DFT results

zinc oxide (ZnO), copper at the zinc position neighboring sulfur at the oxygen position (Cu_Zn–S_O), charge +1, spin 1, about Cs symmetry, nucleus: O with 1 Cu at 1.90 Å and 3 Zn at 2.02 to 2.03 Å, 1.9 Å from the atom with the most spin by HSE06 → isotropic hyperfine interaction with the oxygen-17 nucleus -26.7 MHz, anisotropic ¹⁷O hyperfine coupling constant b (A∥ = a + 2b) -19.1 MHz, quadrupolar coupling constant χ of oxygen-17 -4.56 MHz, asymmetry parameter of the electric-field-gradient (EFG) tensor 0.12, Voronoi spin population of the atom 0.245 electrons, s-projected spin magnetization within the atom's PAW sphere 0.008 electrons
bare Cu(100) slab, one impact of a neutral 25 eV Ar atom, normal incidence, aimed 0.1 Å from the topmost Cu atom, impact parameters 0.10 Å to top-layer Cu and 1.69 Å to Cu lying 1.8 Å below the top, slab temperature 0 K by r²SCAN+rVV10 on r²SCAN geometries (remark: not checked against measurements; one trajectory, not a mean; too near zero to tell its sign) → permanent energy change of the relaxed substrate and any sputtered or scattered species at rest, referenced to the unbombarded substrate and free projectile 0.08 eV